PET-OMat-S (machine-learned potential) gives CuNi2W in Fm-3m an elastic stiffness coefficient c11 of 220.8 GPa, an elastic stiffness coefficient c12 of 240.4 GPa and an elastic stiffness coefficient c44 of 122.5 GPa. MACE-MPA-0 (machine-learned potential) gives MoCdLa2O6 in R-3 an elastic stiffness coefficient c11 of 191.4 GPa, an elastic stiffness coefficient c12 of 122.3 GPa, an elastic stiffness coefficient c13 of 58.57 GPa, an elastic stiffness coefficient c33 of 119.9 GPa and an elastic stiffness coefficient c44 of 6.92 GPa. SevenNet-0 (machine-learned potential) predicts that TiCu2Ag in F-43m has an elastic stiffness coefficient c11 of 104.2 GPa, an elastic stiffness coefficient c12 of 130.6 GPa and an elastic stiffness coefficient c44 of 21.22 GPa. PET-MAD-S 1.6 (machine-learned potential) gives Cu3LiSi2 in P-3m1 an elastic stiffness coefficient c11 of 88.48 GPa, an elastic stiffness coefficient c12 of 124.7 GPa, an elastic stiffness coefficient c13 of 58.40 GPa, an elastic stiffness coefficient c33 of 179.9 GPa and an elastic stiffness coefficient c44 of 42.02 GPa. SevenNet-0 (machine-learned potential) gives NiCo5Nb2Ti2 in P4/mmm an elastic stiffness coefficient c11 of 186.6 GPa, an elastic stiffness coefficient c12 of 188.0 GPa, an elastic stiffness coefficient c13 of 167.0 GPa, an elastic stiffness coefficient c33 of 197.6 GPa and an elastic stiffness coefficient c44 of 46.08 GPa. PET-MAD-S 1.6 (machine-learned potential) predicts that AuScAg2 in Fm-3m has an elastic stiffness coefficient c11 of 83.55 GPa, an elastic stiffness coefficient c12 of 104.4 GPa and an elastic stiffness coefficient c44 of 65.83 GPa. MACE-MPA-0+D3(BJ) (machine-learned potential) gives CuSbPCl in P3m1 an elastic stiffness coefficient c11 of 64.94 GPa, an elastic stiffness coefficient c12 of 34.41 GPa, an elastic stiffness coefficient c13 of 32.92 GPa, an elastic stiffness coefficient c33 of 106.7 GPa and an elastic stiffness coefficient c44 of 4.86 GPa. SevenNet-0 (machine-learned potential) predicts that ZnSnO2 in P3m1 has an elastic stiffness coefficient c11 of 81.05 GPa, an elastic stiffness coefficient c12 of 34.28 GPa, an elastic stiffness coefficient c13 of 0.85 GPa, an elastic stiffness coefficient c33 of 40.03 GPa and an elastic stiffness coefficient c44 of -27.04 GPa. PET-MAD-S 1.6 (machine-learned potential) predicts that cubic Ag2O in Pn-3m has an elastic stiffness coefficient c11 of 82.40 GPa, an elastic stiffness coefficient c12 of 79.68 GPa and an elastic stiffness coefficient c44 of -1.87 GPa. MACE-MPA-0 (machine-learned potential) predicts that AgNb in P4/mmm has an elastic stiffness coefficient c11 of 227.8 GPa, an elastic stiffness coefficient c12 of 98.89 GPa, an elastic stiffness coefficient c13 of 111.2 GPa, an elastic stiffness coefficient c33 of 185.1 GPa and an elastic stiffness coefficient c44 of 77.49 GPa. PET-OMat-S (machine-learned potential) gives AlRhTi2 in P4/mmm an elastic stiffness coefficient c11 of 120.7 GPa, an elastic stiffness coefficient c12 of 181.2 GPa, an elastic stiffness coefficient c13 of 112.3 GPa, an elastic stiffness coefficient c33 of 175.4 GPa and an elastic stiffness coefficient c44 of 52.38 GPa. r2SCAN gives MgSn in Fm-3m (remark: doubtful: the cell is unstable against strain in DFT) an elastic stiffness coefficient c11 of 96.01 GPa, an elastic stiffness coefficient c12 of 16.42 GPa and an elastic stiffness coefficient c44 of -16.65 GPa. SevenNet-l3i5 (machine-learned potential) predicts that SnZnSeTe in R3m (remark: doubtful: it relaxed to a cell whose proportions differ from the given one's by over 8%) has an elastic stiffness coefficient c11 of 21.61 GPa, an elastic stiffness coefficient c12 of 45.21 GPa, an elastic stiffness coefficient c13 of 3.12 GPa, an elastic stiffness coefficient c33 of 12.46 GPa and an elastic stiffness coefficient c44 of -13.51 GPa. r2SCAN gives AlWNb in P-6m2 (remark: doubtful: the cell is unstable against strain in DFT) an elastic stiffness coefficient c11 of 348.3 GPa, an elastic stiffness coefficient c12 of 168.3 GPa, an elastic stiffness coefficient c13 of 45.62 GPa, an elastic stiffness coefficient c33 of 423.1 GPa and an elastic stiffness coefficient c44 of -55.38 GPa. PET-OMat-S (machine-learned potential) gives In2LiNaTe2 in P-3m1 an elastic stiffness coefficient c11 of 37.08 GPa, an elastic stiffness coefficient c12 of 42.31 GPa, an elastic stiffness coefficient c13 of 4.59 GPa, an elastic stiffness coefficient c33 of 59.81 GPa and an elastic stiffness coefficient c44 of 10.94 GPa. GFN1-xTB (tight binding) gives omega-Nb an elastic stiffness coefficient c11 of 88.81 GPa, an elastic stiffness coefficient c12 of 96.39 GPa, an elastic stiffness coefficient c13 of 49.40 GPa, an elastic stiffness coefficient c33 of 256.9 GPa and an elastic stiffness coefficient c44 of -16.96 GPa. PET-OMAD-S (machine-learned potential) predicts that HgMoTa2 in Fm-3m (remark: doubtful: the cell is unstable against strain in DFT) has an elastic stiffness coefficient c11 of 175.2 GPa, an elastic stiffness coefficient c12 of 217.3 GPa and an elastic stiffness coefficient c44 of 39.15 GPa. SevenNet-l3i5+D3(BJ) (machine-learned potential) gives LuLaO3 in P3m1 an elastic stiffness coefficient c11 of 201.7 GPa, an elastic stiffness coefficient c12 of 150.4 GPa, an elastic stiffness coefficient c13 of 84.67 GPa, an elastic stiffness coefficient c33 of 150.1 GPa and an elastic stiffness coefficient c44 of 64.20 GPa. r2SCAN gives PbCd2SSe2 in I-4m2 (remark: doubtful: the cell is unstable against strain in DFT) an elastic stiffness coefficient c11 of 62.83 GPa, an elastic stiffness coefficient c12 of 31.05 GPa, an elastic stiffness coefficient c13 of 43.95 GPa, an elastic stiffness coefficient c33 of 59.98 GPa and an elastic stiffness coefficient c44 of -89.83 GPa. MACE-MPA-0 (machine-learned potential) predicts that ZnPtTi2 in P4/mmm has an elastic stiffness coefficient c11 of 134.7 GPa, an elastic stiffness coefficient c12 of 141.9 GPa, an elastic stiffness coefficient c13 of 112.7 GPa, an elastic stiffness coefficient c33 of 176.6 GPa and an elastic stiffness coefficient c44 of 70.25 GPa. MACE-MPA-0 (machine-learned potential) gives Heusler FeNi2Si in Fm-3m an elastic stiffness coefficient c11 of 151.1 GPa, an elastic stiffness coefficient c12 of 187.4 GPa and an elastic stiffness coefficient c44 of 91.16 GPa. PET-MAD-S 1.6 (machine-learned potential) gives Ga2SbF in R-3m an elastic stiffness coefficient c11 of 50.74 GPa, an elastic stiffness coefficient c12 of 92.47 GPa, an elastic stiffness coefficient c13 of 57.65 GPa, an elastic stiffness coefficient c33 of 89.25 GPa and an elastic stiffness coefficient c44 of -19.27 GPa. EAM (force field) gives CuNi in Pm-3m an elastic stiffness coefficient c11 of 90.05 GPa, an elastic stiffness coefficient c12 of 122.2 GPa and an elastic stiffness coefficient c44 of 84.50 GPa. PBE predicts that Pb2SSe in P-4m2 has an elastic stiffness coefficient c11 of 29.76 GPa, an elastic stiffness coefficient c12 of 38.84 GPa, an elastic stiffness coefficient c13 of 31.66 GPa, an elastic stiffness coefficient c33 of 34.85 GPa and an elastic stiffness coefficient c44 of -4.92 GPa. PET-OMat-S (machine-learned potential) gives NiFe2Cr in P4mm an elastic stiffness coefficient c11 of 306.9 GPa, an elastic stiffness coefficient c12 of 26.77 GPa, an elastic stiffness coefficient c13 of 75.85 GPa, an elastic stiffness coefficient c33 of 75.12 GPa and an elastic stiffness coefficient c44 of 90.58 GPa. PET-MAD-S 1.6+D3(BJ) (machine-learned potential) gives SrK4Se2F2 in P4/mmm an elastic stiffness coefficient c11 of 41.11 GPa, an elastic stiffness coefficient c12 of 19.43 GPa, an elastic stiffness coefficient c13 of 0.12 GPa, an elastic stiffness coefficient c33 of 15.02 GPa and an elastic stiffness coefficient c44 of -4.13 GPa. PBEsol predicts that SnO2 in P4_2/nmc (remark: doubtful: the cell is unstable against strain in DFT) has an elastic stiffness coefficient c11 of 274.2 GPa, an elastic stiffness coefficient c12 of 249.7 GPa, an elastic stiffness coefficient c13 of 75.97 GPa, an elastic stiffness coefficient c33 of 211.3 GPa and an elastic stiffness coefficient c44 of -16.16 GPa. PBEsol gives Na2TaNbO6 in R-3 (remark: doubtful: the cell is unstable against strain in DFT) an elastic stiffness coefficient c11 of 252.5 GPa, an elastic stiffness coefficient c12 of 78.69 GPa, an elastic stiffness coefficient c13 of 84.03 GPa, an elastic stiffness coefficient c33 of 253.9 GPa and an elastic stiffness coefficient c44 of -13.24 GPa. MACE-MPA-0 (machine-learned potential) predicts that bcc In has an elastic stiffness coefficient c11 of 32.28 GPa, an elastic stiffness coefficient c12 of 33.84 GPa and an elastic stiffness coefficient c44 of 6.01 GPa. PBEsol gives ZrSiO4 in R-3m (remark: doubtful: the cell is unstable against strain in DFT) an elastic stiffness coefficient c11 of 265.0 GPa, an elastic stiffness coefficient c12 of 243.7 GPa, an elastic stiffness coefficient c13 of 232.3 GPa, an elastic stiffness coefficient c33 of 329.1 GPa and an elastic stiffness coefficient c44 of 206.9 GPa. SevenNet-l3i5 (machine-learned potential) gives SiPd in P6_3/mmc an elastic stiffness coefficient c11 of 151.5 GPa, an elastic stiffness coefficient c12 of 156.0 GPa, an elastic stiffness coefficient c13 of 138.7 GPa, an elastic stiffness coefficient c33 of 227.3 GPa and an elastic stiffness coefficient c44 of 63.52 GPa. PET-MAD-S 1.6 (machine-learned potential) predicts that InCu2Ag in F-43m has an elastic stiffness coefficient c11 of 105.3 GPa, an elastic stiffness coefficient c12 of 107.7 GPa and an elastic stiffness coefficient c44 of 39.80 GPa.